DFT results

With r2SCAN meta-GGA, we obtain for Ti3Ga4 (P4/mbm) an E_form of -0.3 eV/atom.
With r2SCAN meta-GGA, we obtain for Li2MgH4 (Fd-3m) an E_form of -0.3 eV/atom.
With r2SCAN+rVV10, we obtain for CaY2Te7 (Cmmm) an E_form of -1.2 eV/atom.
With HSE06 hybrid DFT, we obtain for dolomite-type barium titanium borate (R-3) an E_form of -2.9 eV/atom.
Calculations on LiSi2P3 (Cc) with r2SCAN meta-GGA yield an E_form of -0.4 eV/atom.
With r2SCAN+rVV10, we obtain for Ge3TeI2Br2 (Cm) an E_form of -0.3 eV/atom.
Calculations on Cd5O4(OH)2 (P-3m1) with r2SCAN+D4 yield an E_form of -1.2 eV/atom.
Calculations on Li5NCl2 (P-3m1) with r2SCAN meta-GGA yield an E_form of -1.3 eV/atom.
With r2SCAN+rVV10, we obtain for VBO4 (I-4) an E_form of -2.5 eV/atom.
Calculations on SrPd2Zn3 (P6/mmm) with r2SCAN meta-GGA yield an E_form of -0.6 eV/atom.
With r2SCAN+rVV10, we obtain for Cs3Sn2Cl7 (I4/mmm) an E_form of -1.8 eV/atom.
With r2SCAN meta-GGA, we obtain for LuY3ZrIn3 (P-31m) an E_form of -0.5 eV/atom.
With r2SCAN meta-GGA, we obtain for PtCuB (Fdd2) an E_form of -0.1 eV/atom.
Calculations on La2YFeN4 (Pmmm) with r2SCAN meta-GGA yield an E_form of -1.3 eV/atom.
Calculations on Ca5Ga2As6 (Pbam) with r2SCAN meta-GGA yield an E_form of -1.1 eV/atom.
With r2SCAN meta-GGA, we obtain for bismuth orthotantalate (P2/c) an E_form of -2.4 eV/atom.